Calculated properties

PET-OMat-S (machine-learned potential) predicts that Mn3Fe5 (Cmm2) has a volume per atom of 11.3 Å^3/atom.